Compound  Case  Theory  Remark  Result
InP (F-43m) at 6.25% C occupancy of the P site (1.2×10²¹ C atoms per cm³)  neutral dopants in a periodic supercell, lattice constants fixed at the undoped r2SCAN+rVV10 values, without SOC  LAK on r²SCAN geometries  the same calculation in HSE06 missed its lab check  absorption-edge blueshift of the pristine host in the rigid-band approximation (RBA) at equivalent hole doping 0.461 eV; optical effective mass of the undoped host at the same hole concentration in the rigid-band approximation 0.575 m0; unscreened free-carrier plasma energy from rigid emptying of the undoped host's valence bands to the same hole concentration 1.71 eV
GaAs (F-43m) with Te on 3.12% of the As sites (6.9×10²⁰ cm⁻³)  periodic array of neutral dopants, at the undoped r2SCAN lattice, no spin-orbit coupling  LAK on r²SCAN geometries  the same calculation in HSE06 missed its lab check  optical bandgap increase with EF raised rigidly in the undoped host bands to give the same electron count 0.644 eV; optical effective mass m*_opt from rigidly filling the undoped host's conduction band with as many electrons 0.212 m0; unscreened plasmon energy of the undoped host at matched electron density in the rigid-band approximation (RBA) 2.11 eV
β polymorph of Ga2O3 (C2/m) with 9.5×10²⁰ tin atoms per cm³ in place of 2.5% of its gallium atoms  neutral dopant in a periodic supercell, site coordinated by 6 O, undoped r2SCAN lattice parameters, without SOC  HSE06 on r²SCAN geometries  this method missed its lab check  optical bandgap increase with EF raised rigidly in the undoped host bands to give the same electron count 1.058 eV; optical effective mass m*_opt from rigidly filling the undoped host's conduction band with as many electrons 0.413 m0; unscreened plasmon energy of the undoped host at matched electron density in the rigid-band approximation (RBA) 1.78 eV
InAs (F-43m) at 6.25% Cd occupancy of the In site (1.1×10²¹ Cd atoms per cm³)  neutral dopants in a periodic supercell, lattice constants fixed at the undoped r2SCAN+rVV10 values, without SOC  HSE06 on r²SCAN geometries  this method missed its lab check  increase in the optical gap ΔEg,opt 0.574 eV; m*_opt (holes) 0.477 m0; plasma energy Ep without background dielectric screening 1.79 eV
GaN:S (P6_3mc, N_S = 9.2×10²⁰ cm⁻³, substitutional on 2.08% of the N sublattice)  periodically doped with neutral impurities, r2SCAN cell parameters from before doping, excluding SOC  DFT-r2SCAN  the same calculation in HSE06 missed its lab check  optical bandgap increase with EF raised rigidly in the undoped host bands to give the same electron count 1.330 eV; optical effective mass m*_opt from rigidly filling the undoped host's conduction band with as many electrons 0.420 m0; unscreened plasmon energy of the undoped host at matched electron density in the rigid-band approximation (RBA) 1.73 eV
In-doped Ge (Fd-3m, 3.4×10²⁰ cm⁻³, 0.781 at.% substitutional In)  periodically doped with neutral impurities, r2SCAN cell parameters from before doping, excluding SOC, CB edge read at the L point  LAK on r²SCAN geometries  the same calculation in HSE06 missed its lab check  increase in the optical gap ΔEg,opt 0.337 eV; m*_opt (holes) 0.289 m0; plasma energy Ep without background dielectric screening 1.28 eV
Sn-substituted GaAs (F-43m, 3.12% Sn occupancy on the Ga site, 6.9×10²⁰ cm⁻³)  periodically doped with neutral impurities, r2SCAN cell parameters from before doping, excluding SOC  TASK on r²SCAN geometries  the same calculation in HSE06 missed its lab check; the sampled k-points may miss some valleys  increase in the optical gap ΔEg,opt (undoped host, equal electron density in jellium) 0.710 eV; electron optical mass in the jellium-doped pure host at equal carrier density 0.208 m0; unscreened Drude plasma energy with the dopants replaced by jellium at the same free-electron density 2.13 eV
GaN:Zn (P6_3mc, N_Zn = 6.1×10²⁰ cm⁻³, substitutional on 1.39% of the Ga sublattice)  periodically doped with neutral impurities, r2SCAN cell parameters from before doping, excluding SOC  LAK on r²SCAN geometries  the same calculation in HSE06 missed its lab check  absorption-edge blueshift of the pristine host in the rigid-band approximation (RBA) at equivalent hole doping 0.170 eV; optical effective mass of the undoped host at the same hole concentration in the rigid-band approximation 1.49 m0; unscreened free-carrier plasma energy from rigid emptying of the undoped host's valence bands to the same hole concentration 0.751 eV
C2/m β-Ga2O3 with 8.33% Ge-for-Ga substitution (3.2×10²¹ dopants per cm³)  dopants: neutral and periodic, site neighbors: 4 O, lattice: undoped r2SCAN, site symmetry: m, SOC: off  DFT-r2SCAN  the same calculation in HSE06 missed its lab check; another form is close in energy, and other methods may prefer it  optical bandgap increase with EF raised rigidly in the undoped host bands to give the same electron count 1.910 eV; optical effective mass m*_opt from rigidly filling the undoped host's conduction band with as many electrons 0.593 m0; unscreened plasmon energy of the undoped host at matched electron density in the rigid-band approximation (RBA) 2.72 eV
InGaZnO4 (R3m) with Ge on 25% of the In sites (3.1×10²¹ cm⁻³)  crystal with Ga and Zn in separate layers, periodic array of neutral dopants, at the undoped r2SCAN lattice, no spin-orbit coupling  DFT-r2SCAN  the same calculation in HSE06 missed its lab check  optical bandgap increase with EF raised rigidly in the undoped host bands to give the same electron count 1.984 eV; optical effective mass m*_opt from rigidly filling the undoped host's conduction band with as many electrons 0.659 m0; unscreened plasmon energy of the undoped host at matched electron density in the rigid-band approximation (RBA) 2.53 eV
Be-substituted InP (F-43m, 3.12% Be occupancy on the In site, 6.1×10²⁰ cm⁻³)  neutral dopants in a periodic supercell, lattice constants fixed at the undoped r2SCAN+rVV10 values, without SOC  DFT-r2SCAN  the same calculation in HSE06 missed its lab check  absorption-edge blueshift of the pristine host in the rigid-band approximation (RBA) at equivalent hole doping 0.324 eV; optical effective mass of the undoped host at the same hole concentration in the rigid-band approximation 0.512 m0; unscreened free-carrier plasma energy from rigid emptying of the undoped host's valence bands to the same hole concentration 1.28 eV
GaN:Be (P6_3mc, N_Be = 6.1×10²⁰ cm⁻³, substitutional on 1.39% of the Ga sublattice)  periodically doped with neutral impurities, r2SCAN cell parameters from before doping, excluding SOC  LAK on r²SCAN geometries  the same calculation in HSE06 missed its lab check  absorption-edge blueshift of the pristine host in the rigid-band approximation (RBA) at equivalent hole doping 0.170 eV; optical effective mass of the undoped host at the same hole concentration in the rigid-band approximation 1.49 m0; unscreened free-carrier plasma energy from rigid emptying of the undoped host's valence bands to the same hole concentration 0.751 eV
cubic In2O3 (Ia-3) doped with 1.9×10²¹ cm⁻³ F (4.17% of the O sites)  periodically doped with neutral impurities, r2SCAN cell parameters from before doping, excluding SOC  LAK on r²SCAN geometries  the same calculation in HSE06 missed its lab check  optical bandgap increase with EF raised rigidly in the undoped host bands to give the same electron count 1.680 eV; optical effective mass m*_opt from rigidly filling the undoped host's conduction band with as many electrons 0.463 m0; unscreened plasmon energy of the undoped host at matched electron density in the rigid-band approximation (RBA) 2.39 eV
ZnO (P63mc) with Ga on 2.08% of the Zn sites (8.8×10²⁰ cm⁻³)  periodic array of neutral dopants, at the undoped r2SCAN lattice, no spin-orbit coupling  DFT-r2SCAN  the same calculation in HSE06 missed its lab check  optical bandgap increase with EF raised rigidly in the undoped host bands to give the same electron count 1.176 eV; optical effective mass m*_opt from rigidly filling the undoped host's conduction band with as many electrons 0.437 m0; unscreened plasmon energy of the undoped host at matched electron density in the rigid-band approximation (RBA) 1.67 eV
InAs (F-43m) with S on 1.56% of the As sites (2.8×10²⁰ cm⁻³)  periodic array of neutral dopants, at the undoped r2SCAN+rVV10 lattice, no spin-orbit coupling  TASK on r²SCAN geometries  the same calculation in HSE06 missed its lab check  optical bandgap increase with EF raised rigidly in the undoped host bands to give the same electron count 1.230 eV; optical effective mass m*_opt from rigidly filling the undoped host's conduction band with as many electrons 0.255 m0; unscreened plasmon energy of the undoped host at matched electron density in the rigid-band approximation (RBA) 1.23 eV
Se-substituted InAs (F-43m, 3.7% Se occupancy on the As site, 6.6×10²⁰ cm⁻³)  neutral dopants in a periodic supercell, lattice constants fixed at the undoped r2SCAN+rVV10 values, without SOC  LAK on r²SCAN geometries  the same calculation in HSE06 missed its lab check  optical bandgap increase with EF raised rigidly in the undoped host bands to give the same electron count 1.333 eV; optical effective mass m*_opt from rigidly filling the undoped host's conduction band with as many electrons 0.253 m0; unscreened plasmon energy of the undoped host at matched electron density in the rigid-band approximation (RBA) 1.89 eV
InP (F-43m) at 6.25% Mg occupancy of the In site (1.2×10²¹ Mg atoms per cm³)  neutral dopants in a periodic supercell, lattice constants fixed at the undoped r2SCAN+rVV10 values, without SOC  LAK on r²SCAN geometries  the same calculation in HSE06 missed its lab check  increase in the optical gap ΔEg,opt 0.544 eV; m*_opt (holes) 0.613 m0; plasma energy Ep without background dielectric screening 1.66 eV
GaN (P63mc) with Sn on 2.78% of the Ga sites (1.2×10²¹ cm⁻³)  periodic array of neutral dopants, at the undoped r2SCAN lattice, no spin-orbit coupling  TASK on r²SCAN geometries  the same calculation in HSE06 missed its lab check  optical bandgap increase with EF raised rigidly in the undoped host bands to give the same electron count 1.516 eV; optical effective mass m*_opt from rigidly filling the undoped host's conduction band with as many electrons 0.445 m0; unscreened plasmon energy of the undoped host at matched electron density in the rigid-band approximation (RBA) 1.95 eV
InP (F-43m) at 6.25% Cd occupancy of the In site (1.2×10²¹ Cd atoms per cm³)  neutral dopants in a periodic supercell, lattice constants fixed at the undoped r2SCAN+rVV10 values, without SOC  HSE06 on r²SCAN geometries  this method missed its lab check  absorption-edge blueshift of the pristine host in the rigid-band approximation (RBA) at equivalent hole doping 0.536 eV; optical effective mass of the undoped host at the same hole concentration in the rigid-band approximation 0.522 m0; unscreened free-carrier plasma energy from rigid emptying of the undoped host's valence bands to the same hole concentration 1.80 eV
InGaZnO4 (R3m) with Ti on 6.25% of the In sites (7.7×10²⁰ cm⁻³)  crystal with Ga and Zn in separate layers, periodic array of neutral dopants, at the undoped r2SCAN lattice, no spin-orbit coupling  DFT-r2SCAN  the same calculation in HSE06 missed its lab check  optical bandgap increase with EF raised rigidly in the undoped host bands to give the same electron count 1.005 eV; optical effective mass m*_opt from rigidly filling the undoped host's conduction band with as many electrons 0.391 m0; unscreened plasmon energy of the undoped host at matched electron density in the rigid-band approximation (RBA) 1.64 eV
Be-substituted InP (F-43m, 3.7% Be occupancy on the In site, 7.3×10²⁰ cm⁻³)  neutral dopants in a periodic supercell, lattice constants fixed at the undoped r2SCAN+rVV10 values, without SOC  DFT-r2SCAN  the same calculation in HSE06 missed its lab check  increase in the optical gap ΔEg,opt 0.369 eV; m*_opt (holes) 0.531 m0; plasma energy Ep without background dielectric screening 1.37 eV
Si-substituted InAs (F-43m, 1.56% Si occupancy on the In site, 2.8×10²⁰ cm⁻³)  neutral dopants in a periodic supercell, lattice constants fixed at the undoped r2SCAN+rVV10 values, without SOC  LAK on r²SCAN geometries  the same calculation in HSE06 missed its lab check  optical bandgap increase with EF raised rigidly in the undoped host bands to give the same electron count 1.153 eV; optical effective mass m*_opt from rigidly filling the undoped host's conduction band with as many electrons 0.242 m0; unscreened plasmon energy of the undoped host at matched electron density in the rigid-band approximation (RBA) 1.26 eV
Sn-substituted GaAs (F-43m, 1.56% Sn occupancy on the Ga site, 3.4×10²⁰ cm⁻³)  periodically doped with neutral impurities, r2SCAN cell parameters from before doping, excluding SOC  DFT-r2SCAN  the same calculation in HSE06 missed its lab check; the sampled k-points may miss some valleys  increase in the optical gap ΔEg,opt (undoped host, equal electron density in jellium) 0.663 eV; electron optical mass in the jellium-doped pure host at equal carrier density 0.176 m0; unscreened Drude plasma energy with the dopants replaced by jellium at the same free-electron density 1.64 eV
R3m InGaZnO4 with 25% of the Zn atoms replaced by Ge (3.1×10²¹ cm⁻³)  Ga and Zn on separate crystal planes, periodically arranged neutral dopants, cell fixed to the undoped r2SCAN one, spin-orbit interaction omitted  TASK on r²SCAN geometries  the same calculation in HSE06 missed its lab check  optical bandgap increase with EF raised rigidly in the undoped host bands to give the same electron count 2.625 eV; optical effective mass m*_opt from rigidly filling the undoped host's conduction band with as many electrons 0.783 m0; unscreened plasmon energy of the undoped host at matched electron density in the rigid-band approximation (RBA) 3.29 eV
Zn-substituted InAs (F-43m, 1.56% Zn occupancy on the In site, 2.8×10²⁰ cm⁻³)  neutral dopants in a periodic supercell, lattice constants fixed at the undoped r2SCAN+rVV10 values, without SOC  TASK on r²SCAN geometries  the same calculation in HSE06 missed its lab check  increase in the optical gap ΔEg,opt 0.239 eV; m*_opt (holes) 0.458 m0; plasma energy Ep without background dielectric screening 0.915 eV
C-substituted InP (F-43m, 3.12% C occupancy on the P site, 6.1×10²⁰ cm⁻³)  neutral dopants in a periodic supercell, lattice constants fixed at the undoped r2SCAN+rVV10 values, without SOC  HSE06 on r²SCAN geometries  this method missed its lab check  absorption-edge blueshift of the pristine host in the rigid-band approximation (RBA) at equivalent hole doping 0.337 eV; optical effective mass of the undoped host at the same hole concentration in the rigid-band approximation 0.496 m0; unscreened free-carrier plasma energy from rigid emptying of the undoped host's valence bands to the same hole concentration 1.31 eV
Cd-substituted GaAs (F-43m, 3.12% Cd occupancy on the Ga site, 6.9×10²⁰ cm⁻³)  periodically doped with neutral impurities, r2SCAN cell parameters from before doping, excluding SOC  HSE06 on r²SCAN geometries  this method missed its lab check  increase in the optical gap ΔEg,opt 0.355 eV; m*_opt (holes) 0.408 m0; plasma energy Ep without background dielectric screening 1.52 eV
β polymorph of Ga2O3 (C2/m) with 9.5×10²⁰ germanium atoms per cm³ in place of 2.5% of its gallium atoms  dopants: neutral and periodic, site neighbors: 4 O, lattice: undoped r2SCAN, site symmetry: m, SOC: off  TASK on r²SCAN geometries  the same calculation in HSE06 missed its lab check; another form is close in energy, and other methods may prefer it  optical bandgap increase with EF raised rigidly in the undoped host bands to give the same electron count 0.982 eV; optical effective mass m*_opt from rigidly filling the undoped host's conduction band with as many electrons 0.438 m0; unscreened plasmon energy of the undoped host at matched electron density in the rigid-band approximation (RBA) 1.73 eV
Ge-substituted GaAs (F-43m, 3.12% Ge occupancy on the As site, 6.9×10²⁰ cm⁻³)  periodically doped with neutral impurities, r2SCAN cell parameters from before doping, excluding SOC  HSE06 on r²SCAN geometries  this method missed its lab check  absorption-edge blueshift of the pristine host in the rigid-band approximation (RBA) at equivalent hole doping 0.437 eV; optical effective mass of the undoped host at the same hole concentration in the rigid-band approximation 0.403 m0; unscreened free-carrier plasma energy from rigid emptying of the undoped host's valence bands to the same hole concentration 1.53 eV
InGaZnO4 (R3m) with Hf on 4% of the Ga sites (4.9×10²⁰ cm⁻³)  crystal with Ga and Zn in separate layers, periodic array of neutral dopants, at the undoped r2SCAN lattice, no spin-orbit coupling  DFT-r2SCAN  the same calculation in HSE06 missed its lab check  optical bandgap increase with EF raised rigidly in the undoped host bands to give the same electron count 0.794 eV; optical effective mass m*_opt from rigidly filling the undoped host's conduction band with as many electrons 0.354 m0; unscreened plasmon energy of the undoped host at matched electron density in the rigid-band approximation (RBA) 1.38 eV
InP (F-43m) with Te on 3.7% of the P sites (7.3×10²⁰ cm⁻³)  periodic array of neutral dopants, at the undoped r2SCAN+rVV10 lattice, no spin-orbit coupling  TASK on r²SCAN geometries  the same calculation in HSE06 missed its lab check  optical bandgap increase with EF raised rigidly in the undoped host bands to give the same electron count 0.842 eV; optical effective mass m*_opt from rigidly filling the undoped host's conduction band with as many electrons 0.289 m0; unscreened plasmon energy of the undoped host at matched electron density in the rigid-band approximation (RBA) 1.86 eV
SnO2 (P42/mnm) at a substitutional Ta doping level of 8.6×10²⁰/cm³ (3.12% of Sn positions)  periodically doped with neutral impurities, r2SCAN cell parameters from before doping, excluding SOC  HSE06 on r²SCAN geometries  this method missed its lab check  optical bandgap increase with EF raised rigidly in the undoped host bands to give the same electron count 1.295 eV; optical effective mass m*_opt from rigidly filling the undoped host's conduction band with as many electrons 0.361 m0; unscreened plasmon energy of the undoped host at matched electron density in the rigid-band approximation (RBA) 1.81 eV